{"formula": "Ge7Si5", "sg": "P3m1", "xc": "GGA-PBEsol", "remark": "doubtful: the gap is so narrow that the bands may be crossed or inverted", "calculated Eg^dir [eV]": 0.073}
{"formula": "cotunnite SrF2", "xc": "GLLB-SC", "calculated Eg^dir [eV]": 12.95}